compound	system	method	remark	result
hexafluorobutadiene adsorbed on bare Co(0001)	1.19 intact molecules per nm²	r2SCAN+rVV10	this method missed its lab check	adsorption energy, defined as E(adsorbate/surface) − E(surface) − E(free adsorbate) -1.68 eV
free-standing (101) slab of polar orthorhombic (Pca21) Hf0.5Zr0.5O2 with 8 cation layers	spontaneous polarization along c, Hf/Zr/Hf/Zr plane sequence, 2 H2O/37 Å² adsorbed on each face, 1 H⁺/37 Å² shifted from the + face to the − face	r2SCAN+rVV10	not checked against measurements	effective CN in cation plane 1, counted from the surface toward which the polarization points 5.3; effective CN in cation plane 2, counted from the surface toward which the polarization points 6.6; effective CN in cation plane 3, counted from the surface toward which the polarization points 6.8; effective CN in cation plane 4, counted from the surface toward which the polarization points 6.8; effective CN in cation plane 5, counted from the surface toward which the polarization points 6.8; effective CN in cation plane 6, counted from the surface toward which the polarization points 6.8
clean NiAl(110) surface after uptake of 13.0 S atoms/nm²	lateral cell area of 0.92 nm²	r2SCAN+rVV10	a rebuilt layer, which a real surface needn't reach	mean Bader charge (added S bonded to 2 Al and 3 Ni, with at least one of those over 0.6 Å above it) -1.20 e; mean S-Ni bond length (added S bonded to 2 Al and 3 Ni, with at least one of those over 0.6 Å above it) 2.252 Å; mean S-Al bond length (added S bonded to 2 Al and 3 Ni, with at least one of those over 0.6 Å above it) 2.417 Å
Br-adsorbed Cu(111) (θ = 4.6 Br/nm², initially adsorbate-free surface)	reaction HBr(g) → Br(surface) + 1/2 H2(g), lateral cell area of 0.66 nm²	rev-vdW-DF2//r2SCAN+rVV10	r2SCAN+rVV10 missed its lab check	average reaction energy from zero to this coverage -1.40 eV
bare Ru(0001)	reaction HfCp(NMe2)3 → Hf(C5H5)(NMe2)2* + NMe2* (HfCp(NMe2)3 = (cyclopentadienyl)tris(dimethylamido)hafnium) at a full inhibitor layer of 2,2,6,6-tetramethyl-3,5-heptanedione (enol) (bound by Hthd → C11H19O2* + ½ H2; 1.9 per nm²), 1.57 nm² cell, gas at 10 Pa	transition-state theory on rev-vdW-DF2//r2SCAN+rVV10	not checked against measurements; from a constrained structure, not a true saddle; the inhibitors move aside, over an unknown barrier; with estimated vibrations	log10 of the rate constant from the adsorbed state in s⁻¹ at 250 °C -35.0
β-molybdenum disilicide	Ru_i, each chemical potential set to the energy per atom of the pure element	hybrid DFT (HSE06)	an unsure finite-size correction; a lower state may be missing; a hybrid suits this metal reservoir poorly; not checked against measurements	formation energy ΔE_f with the Fermi level at the center of the bandgap 4.10 eV; lowest-formation-energy charge state at midgap -2 e; E_form at the VBM (q = -2) 4.63 eV
Si(100)-(2×1), with one OH and one H on each dimer, and every OH on the same side of the row, after replacing 0.8 OH per nm² by Cl	1.18 nm² cell	r2SCAN+rVV10	from a provisional projection	initial mean ICOHP of intact Si–Si backbonds, surface Si later bonded to 1 added Cl -5.41 eV; back-bond strength as mean ICOHP after modification, intact Si–Si bonds of surface Si bonded to 1 added Cl -5.35 eV
amorphous ternary oxide containing indium and gallium in a mole ratio of 1 to 5	Ga atom (bonded to 4 O; 3.75 Å from the defect) at an O vacancy holding one H (charge -1; as H on metal; the missing O was bonded to 3 Ga; nearest metals Ga at 1.6 Å, In at 1.8 Å, Ga at 2.1 Å, Ga at 3.1 Å and Ga at 3.4 Å)	DFT (r2SCAN)	such values missed their lab check; a learned potential made the glass; metals trap two of the electrons, and in HSE06 such forms are almost never as stable as charge +1; the sign means little, as η is near 1	gallium-71 quadrupolar coupling C_Q 17.6 MHz; quadrupolar asymmetry parameter η_Q 0.99
N on S's site beside a vacancy of S in the same plane in free-standing monolayer 2H-WS2	-	r2SCAN+rVV10	not checked against measurements	binding energy (energy released on pairing) for neutral pair from neutral constituents 0.05 eV
clean TiC(100)	H2 adsorbed, lateral cell area: 1.21 nm²	r2SCAN+rVV10	-	change in the cell's dipole moment on adsorption (positive if its positive end points outward) 0.08 e Å; Φ(with adsorbate) − Φ(without adsorbate) -0.12 eV; zero-point energy (ZPE) contribution to the adsorption energy 0.11 eV; ΔS_ads (harmonic, 250 °C, 1 bar) -99 J/(mol K)
gas-phase dissociative ionization e⁻ + BCl2(NHMe) → BCl2⁺ + NHMe + 2 e⁻	-	PBE0-D3(BJ)//ωB97X-D3(BJ)	not checked against measurements	thermochemical threshold E_th(0 K) 12.89 eV
vdW heterojunction of 1L ZrS2 on 1L GaSe with antiparallel AbbA-AcB stacking order	bottom-up stacking notation, uppercase anions, strained into a commensurate 1×1 cell	HSE06-D3(BJ) on r2SCAN+rVV10 geometries	not checked against measurements	potential step ΔV (upper minus lower vacuum) -79.2 mV